At the transition-state theory on optB88-vdW//r²SCAN+rVV10 (no better than guessing on published processes) level, the initial uptake of bis(cyclopentadienyl)ruthenium after the inhibitor butanal (100 Pa; a full layer wherever it stays) on bare Ru(0001) versus methylated amorphous SiO₂ (a model of SiOCH), with 2.8 Si-CH₃ and 1.4 OH per nm² (precursor partial pressure 10 Pa) (remark: r2SCAN+rVV10 missed its lab check on sticking probabilities; first steps on ideal surfaces, not a film's selectivity; one patch of a glass that a learned potential made; the slab may have a lower form; this approach missed its lab check on selectivity; uptake on Ru(0001) may be too high; uptake on SiOCH may be too low) shows a log10[uptake rate on Ru(0001) / uptake rate on SiOCH] at 150 °C of 3.7, a log10[uptake rate on Ru(0001) / uptake rate on SiOCH] at 250 °C of 2.0 and a log10[uptake rate on Ru(0001) / uptake rate on SiOCH] at 350 °C of 1.2.